Calculated properties

Substitutional C on the Hf site (C$_\text{Hf}$) in HfSiO$_{4}$ (space group I4$_{1}$/amd, tetragonal) was studied in hybrid DFT (HSE06) (remark: the host's gap may be too narrow), where its transition level above valence band (0/-1) equals 4.01 eV, its transition level below conduction band (0/-1) equals 3.24 eV, its transition level above valence band (-1/-2) equals 4.84 eV, its transition level below conduction band (-1/-2) equals 2.41 eV, its transition level above valence band (-2/-3) equals 5.69 eV and its transition level below conduction band (-2/-3) equals 1.56 eV.

the 4H-SiC(0001) surface with every top-layer Si capped by one H, after 9.2 H per nm² are exchanged for Cl (in-plane supercell area: 0.98 nm2) was studied in HSE06//r2SCAN+rVV10 (remark: a rebuilt layer, which a real surface needn't reach; on the hexagonally stacked one of this polytype's two terraces; r2SCAN+rVV10 missed its lab check on level shifts), where its highest occupied level of the slab's upper half (relative to vacuum) equals -7.42 eV and its lowest unoccupied level of the slab's upper half (relative to vacuum) equals -4.19 eV.

the gas-phase reaction InMe2(O2CH) → InMe2 + O2CH was studied in a collision-limit estimate on CCSD(T)//PBE0-D3(BJ) (remark: not checked against measurements; a large T1 diagnostic; the program warned about an electronic state), where its log10 of an upper bound on the high-pressure rate constant in s⁻¹ (200 °C) equals -31.6, its log10 of an upper bound on the high-pressure rate constant in s⁻¹ (300 °C) equals -22.7 and its log10 of an upper bound on the high-pressure rate constant in s⁻¹ (400 °C) equals -16.4.

Within rev-vdW-DF2, the reaction Ru(tmm)(CO)2* → Ru(tmm)(CO)* + CO* on Al/Ru-terminated RuAl(110) (tmm: trimethylenemethane) (remark: this method puts whole depositions too far uphill) is found to have a reaction energy (each species adsorbed separately) of -0.28 eV.

Within DFT (r2SCAN), an O atom (bonded to 1 Ga and 2 Zn; 2.51 Å from the defect) at an O vacancy holding two H (charge 0; as two H on metals; the missing O was bonded to 2 Ga and 1 Zn; nearest metals Ga at 1.8 Å, Ga at 1.9 Å, Zn at 2.5 Å, Ga at 2.6 Å and Zn at 3.2 Å) in amorphous In-Ga-Zn-O (In:Ga:Zn = 1:3:6) (remark: such values missed their lab check; a learned potential made the glass) is found to have a quadrupole coupling C_Q of ¹⁷O of 4.13 MHz and a field-gradient asymmetry η of 0.71.

Substitutional Zn on the Al site (Zn$_\text{Al}$) in AlN (charge 0, spin 1/2, about C3v symmetry, nucleus: Al with 4 N at 1.85 to 1.91 Å, 3.76 Å from the atom with the most spin, mean of 6 alike) was studied in PBEsol on HSE06 geometries (remark: the isotropic part lacks core polarization), where its isotropic ²⁷Al hyperfine coupling a equals -2.53 MHz and its axial ²⁷Al hyperfine coupling b (A∥ = a + 2b) equals 0.21 MHz.

An O atom (bonded to 3 In; to 4 In without the defect; 2.35 Å from the defect) at an O vacancy holding two H (charge 0; as two H on metals; the missing O was bonded to 4 In; nearest metals In at 2.1 Å, In at 2.3 Å, In at 2.4 Å, In at 2.8 Å and Zn at 3.7 Å) in amorphous indium zinc oxide with an atomic In:Zn ratio of 2:1 was studied in DFT (r2SCAN) (remark: not checked against measurements; a learned potential made the glass; with the core hole its sign may differ), where its initial-state O 1s binding-energy shift (relative to its element's mean in the defect-free film) equals -0.30 eV and its initial-state O 1s binding-energy shift (relative to the same atom without the defect) equals 0.18 eV.

gaseous GaCl2(hmds) (name: (bis(trimethylsilyl)amido)dichlorogallium) was studied in binary-encounter-Bethe (BEB) theory on Hartree-Fock orbitals with an ωB97M-V threshold (remark: this method missed its lab check), where its peak total electron-impact ionization cross section equals 32.7 Å².

Within ωB97M-V//ωB97X-D3(BJ), the product complex of the gas-phase ligand exchange Ni(tmeda)Cl2 + Al(C2H5)3 → Ni(tmeda)(C2H5)Cl + Al(C2H5)2Cl (triplet; tmeda: tetramethylethylenediamine) (remark: not checked against measurements) is found to have an enthalpy at 298 K relative to the separated reactants of -113.7 kJ/mol.

An ordered monolayer of the thiol C7H8S (R-SH → RS* + H*, R = benzyl, H* on a surface anion) on unfunctionalized GaN(10$\bar{1}$0) was studied in r2SCAN+rVV10 on rev-vdW-DF2 geometries (remark: this kind of calculation missed its lab check), where its packing density with the lowest energy per molecule (out of 2.43, 3.04 and 4.06) equals 2.43 molecules/nm².

Within RPBE//rev-vdW-DF2, NH3 adsorbed on Al/Co-terminated CoAl(110) precovered with 6.6 Al(CH3) per nm² (0.91 nm² cell) (remark: the same calculation in rev-vdW-DF2 missed its lab check on clean surfaces) is found to have an adsorption energy (negative if bound) of 0.34 eV and a change in adsorption energy from the clean surface (positive if weaker) of 0.84 eV.

The band of the rock of CH3 bonded to Al and Rh (the lower in wavenumber of 2 such; one mode per cell) at the reacting site before the step Cl* + AlMe2* → AlMe2Cl (earlier: AlMe2Cl monomer dissociates at its bond to Cl) on clean Rh(111) (slab model with a cell area of 1.0 nm²) was studied in r2SCAN+rVV10 (remark: such values missed their lab check in r2SCAN+rVV10), where its harmonic wavenumber equals 607 cm-1 and its harmonic wavenumber with D in place of H equals 449 cm-1.